According to r²SCAN+rVV10, MgRuNiGa (space group F-43m) has an enthalpy of formation of -0.26 eV per atom.
At the WC level, the RhCs4O4(100) surface (space group I4/m) (8.6 Å film) (remark: not the ground state) shows a net spin moment of 0.33 Bohr magnetons per atom.
According to r2SCAN, the GaLa5Se4(100) surface (space group I4/m) (14.4 Å film) has a surface energy per unit area of 0.89 J m⁻².
According to LDA, a neutral In vacancy (site 4 of 4) in In4P3As (space group P3m1) (32-atom cell, from the pure elements) (remark: doubtful: it includes the strain energy of another functional's geometry) has an energy of formation of 4.09 eV.
According to PBEsol, the Al3PdCa2(10-10) surface (space group P63/mmc) (9.7 Å film) has a surface energy per unit area of 0.95 J m⁻².
At the r2SCAN level, a neutral Pd-on-Te antisite in Cs2PdSeTe (space group Imm2) (35-atom cell) shows a calculated width of the largest electronic gap close to E_F of 1.060 eV and a calculated ε(lowest unoccupied) − ε(highest occupied) of 1.060 eV.
According to HSE06, a Pt substitutional on Zr (Pt_{Zr}) in scheelite-type zirconium germanate (1 in 4) has a ΔE_sub of 11.66 eV.
According to SevenNet-l3i5 (machine-learned potential), Zn4Se3Te (space group I-42m) has a C44 of 28.12 GPa, a VRH Poisson's ratio of 0.338, a polycrystalline longitudinal elastic wave velocity v_l of 3.905 km/s, a speed of sound (shear waves, polycrystal) of 1.933 km/s and a Debye temperature from elastic wave velocities of 220.9 K.
According to r2SCAN, CdPb2SeTe2 (space group C2/m) has an a of 14.74 angstrom, a unit-cell parameter b of 4.430 angstrom and a unit cell dimension c of 12.64 angstrom.
According to SCAN+rVV10, a two-dimensional crystal of TeSe2 (space group C2) (2 layers) has a CBM depth below vacuum of 4.01 eV.
At the PBEsol level, GaAl3S2Se4 (space group P1) (remark: doubtful: it relaxed to a cell whose proportions differ from the given one's by over 8%) shows a conduction-band effective mass of 0.21 m_e.
According to rVV10, LiScI4 (space group C2/m) (remark: doubtful) has a conduction-band effective mass of 1.31 m_e.
At the HSE06 level, the CuCsS(100) surface (space group Cmcm) (5.3 Å film) shows an E_vac − E_VBM of 2.85 eV.
At the rVV10 level, tantalum tetrachloride (space group C2/m) (remark: doubtful) shows a calculated width of the largest electronic gap close to E_F of 1.157 eV.
According to SCAN, InCuAu (space group I4mm) has a mean density of states in a window of roughly ±0.2 eV centred on E_F of 0.275 states/eV per atom and a Fermi velocity averaged over the Fermi surface of 11.78 10⁵ m/s.
At the rSCAN level, a S substitutional on C (S_{C}) in cubic dititanium carbide (25% S) shows a mean density of states in a window of roughly ±0.4 eV centred on E_F of 0.760 states/eV per atom.